Simulation summary

[r²SCAN+rVV10] rhombohedral Ga4HgSb4Te [R3m]: free path beyond which half of the heat is carried at 300 K by the Boltzmann equation in r2SCAN = 24.4 nm, mean lattice thermal conductivity with one isotope of each element at 300 K by the Boltzmann equation in r2SCAN = 3.24 W/(m K), share of the heat-carrying phonons' scattering that is by four-phonon collisions at 300 K by the Boltzmann equation in r2SCAN = 24.6 %
[r²SCAN+rVV10] orthorhombic Sn2Cs2O3 [Pnma]: shear modulus = 11 GPa, Young's modulus = 27 GPa
[r2SCAN] orthorhombic Al3ZnY2 [Cmce], spin-unpolarized: density = 4.31 g/cm³, cohesive energy = 3.96 eV/atom, states at Fermi level = 0.474 per eV per atom
[r2SCAN] zircon-type TaBO4: bulk modulus = 300 GPa
[r2SCAN] (0001) SnV2C MAX phase surface: work function = 4.78 eV
[HSE06] rhombohedral Sb8Te9 [R-3m] (remark: without spin-orbit coupling): calculated band gap = 0.07 eV
[an optimally tuned hybrid (PBE-based)] orthorhombic Mg6Ge2Si [Immm]: tuned share of exact exchange at short range = 22.6 %, spread of the Wannier function that it's tuned on = 4.27 Å²
[r²SCAN+rVV10] orthorhombic RhTmO3 [Pnma]: shear modulus = 82 GPa, Young's modulus = 218 GPa